DFT results

Task: estimate the r²SCAN result for TiTaB3 (space group Cmcm).
Answer: formation enthalpy -1.01 eV atom⁻¹

Task: estimate the HSE06+SOC result for GaAs0.1875Sb0.8125/AlAs on In0.375Al0.625As(001).
Answer: barrier height for electrons going from GaAs0.1875Sb0.8125 to AlAs -0.194 eV, barrier height for holes going from GaAs0.1875Sb0.8125 to AlAs 1.26 eV, computed bandgap of GaAs0.1875Sb0.8125 0.673 eV and computed bandgap of AlAs 1.74 eV

Q: What does HSE06+SOC give for the In0.6875Ga0.3125As/In0.25Ga0.75As0.625Sb0.375 heterojunction, strained to In0.625Al0.375As (001)?
A: The barrier height for electrons going from In0.6875Ga0.3125As to In0.25Ga0.75As0.625Sb0.375 is 0.337 eV, the barrier height for holes going from In0.6875Ga0.3125As to In0.25Ga0.75As0.625Sb0.375 is -0.321 eV, the computed bandgap of In0.6875Ga0.3125As is 0.464 eV and the computed bandgap of In0.25Ga0.75As0.625Sb0.375 is 0.480 eV.

Q: What does r2SCAN+rVV10 with HSE06 band edges give for the antifluorite K2S(111)/tetragonal ZnCN2(100) heterointerface?
A: The barrier height for holes going from K2S to ZnCN2 is 1.27 eV and the barrier height for electrons going from ZnCN2 to K2S is -0.295 eV.

Q: What does r2SCAN+rVV10 give for P21/m Pt6Si5(001) on P-3m1 MgCl2(0001)?
A: The shortest nearest-neighbour distance across the interface is 3.25 Å and the interface dipole potential step ΔV is 0.909 eV.

Task: estimate the r2SCAN+rVV10 result for orthorhombic SrCO3(101) on a cubic BaS(100) substrate.
Answer: work of separation W_sep 0.458 J m-2, shortest nearest-neighbour distance across the interface 2.65 Å and interface dipole potential step ΔV -0.384 eV

Q: What does a dielectric-dependent hybrid+SOC give for the AgTaO3/NaSbO3 heterojunction, strained to CaTiO3 (001) (remark: this method failed a lab check: barrier for electrons)?
A: The barrier height for electrons going from AgTaO3 to NaSbO3 is -0.866 eV.

Q: What does r2SCAN+rVV10 give for trigonal Sc2C(0001) on a trigonal PtSe2(0001) substrate?
A: The work of separation W_sep is 2.33 J m-2, the shortest nearest-neighbour distance across the interface is 2.58 Å and the work function difference (Sc2C minus PtSe2) is -0.653 eV.